Calculated properties

Calculations on the reaction In(CH3)2* → InCH3* + CH3* (decomposition of an adsorbed fragment; the group's CH3 moves to a surface In atom that is three or more bonds from its site, and its In atom bonds to a surface In atom that is bonded to its site) at two bonded surface atoms (In-CH3 and As-In(CH3)2) on otherwise clean InAs(110) surface (lateral cell area of 1.57 nm²) with r²SCAN+rVV10 (remark: this method missed its lab check on barriers) yield an activation energy E_a of 0.62 eV and a barrier for the reverse reaction of 0.26 eV.

With PBE0-D3(BJ)//ωB97X-D3(BJ), we obtain for the gas-phase dissociative ionization e⁻ + ScH(tBu)2 → Sc(tBu)2 + H⁺ + 2 e⁻ (remark: not checked against measurements) a thermochemical threshold at 0 K of 16.73 eV.